Computed values

CoPtZn2 in Fm-3m, Cu substituting for Zn, 1 in 16 | DFT-PBEsol | substitution energy E_sub 0.7 eV
Sc8C3Se3O in R-3m, N substituting for C, 1 in 6 | PET-OMAD-S (machine-learned potential) | substitution energy E_sub -2.4 eV
HfTaCN in P3m1, Si substituting for C, 1 in 9 | MACE-MPA-0 (machine-learned potential) | substitution energy E_sub 4.0 eV
BeZn₃Se₄ in P4̄3m, Te-for-Se substitution (Te_Se), 1 out of 16 | DFT (LDA) (remark: doubtful: it includes the strain energy of another functional's geometry) | substitution energy E_sub 0.8 eV
YSc₂Al₃N₆ in P3̄m1, S-for-N substitution (S_N) (next to 6 Al), 1 out of 24 | DFT-r2SCAN (remark: doubtful: it includes the strain energy of another functional's geometry) | substitution energy E_sub 1.3 eV
W₃Al in Pm3̄n, Zn-for-Al substitution (Zn_Al), 1 out of 8 | DFT-r2SCAN | substitution energy E_sub 1.1 eV
Mg2SiO4 in P-3m1, H substituting for O (site 1 of 2), 1 in 24 | DFT-HSE06 (remark: doubtful: it includes the strain energy of another functional's geometry) | substitution energy E_sub 7.6 eV
pyrite-type palladium dinitride in Pa3̄, Ti-for-Pd substitution (Ti_Pd), 1 out of 16 | DFT-r2SCAN | substitution energy E_sub -2.1 eV
Sr₄Ti₄O₁₁ in Pmm2, P-for-O substitution (P_O) (site 1 of 5), 1 out of 22 | SevenNet-l3i5 (machine-learned potential) | substitution energy E_sub 4.1 eV
SnTiO₃ in P1̄, Ga-for-Ti substitution (Ga_Ti), 1 out of 6 | rVV10 (remark: doubtful: it relaxed to a cell whose proportions differ from the given one's by over 8%) | substitution energy E_sub 5.0 eV
In₃Ga₃P₄As₂ in P1, Si-for-As substitution (Si_As) (site 1 of 2), 1 out of 6 | DFT-PBEsol | substitution energy E_sub 1.4 eV
pyrite-type plumbic oxide, Se-for-O substitution (Se_O), 1 out of 16 | DFT-r2SCAN | substitution energy E_sub 3.2 eV